crystal	symmetry	system	theory	remark	result	experiment
Ge₃Si₁₁	R3m	+0.5% uniaxial strain along [0001]	SevenNet-l3i5 (machine-learned potential)	-	V/N 21.2 Å³ per atom	-
YSnGe	Cmcm	-	vdW-DF-cx	-	average DOS within approximately ±0.2 eV of the Fermi level 0.468 states/eV per atom	-
ordered In₀.₅Al₀.₅N	P3m1	+3% uniaxial strain along [0001], other dimensions held	PET-MAD-S 1.6 (machine-learned potential)	-	elastic strain energy 12.41 meV atom⁻¹; applied uniaxial stress (σ > 0 for tension) 10.08 GPa	-
Al3P2As	P3m1	-	GGA-PBEsol	without LO-TO splitting	highest optical phonon frequency at Γ 434 cm-1	-
TaPtSe₄	C2/c	+1.5% uniaxial strain along [010]	PBE+D3(BJ)	-	V/N 21.4 Å³ per atom	-
AgTlTe	Pnma	-	HSE	-	calculated band-gap energy 1.03 eV	-
Co6Pd	P-3m1	-	DFT-LDA	-	magnetization M 1.39 μB per atom	-
ordered Hg₀.₅Zn₀.₅Te	P3m1	-	Stillinger-Weber (force field)	-	frequency of the lowest Γ-point optical mode (negative values denote imaginary frequencies) 45.25 cm-1	-
HfZrIrP	Pm	-	MACE-MPA-0 (machine-learned potential)	-	V/N 17.7 Å³ per atom	-
NiCuIn	P3m1	-	GGA-PBEsol	-	E_form 0.10 eV atom⁻¹	-
SnWO₅	Pmc2₁	+1% uniaxial strain along [001]	GGA-PBEsol	-	calculated band-gap energy 1.32 eV	-
VC	P-6m2	+1% biaxial strain in the (0001) plane	GGA-PBEsol	-	average DOS within approximately ±0.2 eV of the Fermi level 0.863 states/eV per atom; avg. Fermi velocity v_F 2.553 10⁵ m/s; near-E_F spin polarization -8.74 %; largest on-site spin moment 0.501 Bohr magnetons; elastic strain energy 2.830 meV atom⁻¹; mean biaxial stress (tension positive) 5.300 GPa	-
HgTe (mercury telluride)	P3₂21	+2% biaxial strain in the (0001) plane	HSE06@PBE	-	calculated band-gap energy 1.33 eV	unstrained HgTe (zincblende, F-43m): band gap 0.0 eV (298 K, zero-gap, direct)
Bi2Te3	R-3m	-1% biaxial strain in the (0001) plane	PBE+D3(BJ)	-	(0001) out-of-plane strain 1.060 %	-
Cd₃HgS₂Se₂	Cm	-	GGA-PBE	-	conduction-band effective mass 0.04 mₑ	-
HfSnS₂Se₂	-	two-dimensional structure	r²SCAN	-	lattice parameter a 3.721 Å; lattice parameter b 6.538 Å; ⟨d_NN⟩ 2.579 Å; vertical distance between the top and bottom atoms 3.028 Å; shortest S–neighbor distance in the first coordination shell 2.509 Å; distance from S to its farthest first-shell neighbor 2.736 Å	-